First-principles data

According to PBE+D3(BJ), CuSnO2 in P4mm has an E_f of -0.82 eV atom⁻¹.
At the LDA level, PtSeTe in P3m1 (remark: doubtful) shows an average DOS within approximately ±0.4 eV of the Fermi level of 0.335 states/eV per atom.
At the PBEsol level, a (11-20) slab of InAlSb2 in P3m1 (6.8 Å film) (remark: doubtful: it includes the strain energy of another functional's geometry) shows a surface formation energy of 0.48 J/m².
According to PBEsol, a (110) slab of half-Heusler ScPdSb in F-43m (8.9 Å film) has an average nearest-neighbor distance of 2.646 angstrom, a geometric slab thickness excluding atomic radii of 6.937 angstrom and a shortest interatomic distance d_min of 2.560 angstrom.